DFT-r2SCAN gives a Ga atom (bonded to 4 O; 3.71 Å from the defect) at an O vacancy holding one H (charge +1; as H on metal; the missing O was bonded to 1 In, 1 Ga and 1 Zn; nearest metals Zn at 1.9 Å, Ga at 2.0 Å, In at 2.2 Å, Ga at 2.6 Å and Ga at 2.9 Å) in amorphous InGaZnO4 (remark: not checked against measurements; a learned potential made the glass; without the cell's charged background, about 0.2 eV higher per unit of positive charge; with the core hole its sign may differ) an initial-state Ga 1s binding-energy shift (relative to its element's mean in the defect-free film) of -0.13 eV and an initial-state Ga 1s binding-energy shift (relative to the same atom without the defect) of 0.01 eV.